Simulation summary

The (010) surface of In2Ga3P4As in Cm (6.0 Å film) was studied in DFT-HSE06, where its CBM depth below vacuum equals 4.57 eV. The (100) surface of monoclinic ordered In$_{0.4}$Ga$_{0.2}$Al$_{0.4}$As in No. 5 (18.5 Å thick film) was studied in DFT-r2SCAN, where its CBM depth below vacuum equals 3.56 eV. Within AM05, the (010) surface of monoclinic BaScCuSe$_{3}$ in No. 11 (4.0 Å thick film) is found to have a CBM depth below vacuum of 2.79 eV. The (110) surface of tetragonal ordered ZnSe$_{0.5}$Te$_{0.5}$ in No. 122 (14.5 Å thick film) was studied in SOGGA, where its CBM depth below vacuum equals 3.84 eV.